DFT results

AlNb8 (C2/m) by SevenNet-0 (machine-learned potential) -> min. optical phonon freq. at Γ (imag. as negative) 59.75 cm^-1
Mo3Ru7 (P-6m2) by PET-OMat-S (machine-learned potential) -> min. optical phonon freq. at Γ (imag. as negative) 46.01 cm^-1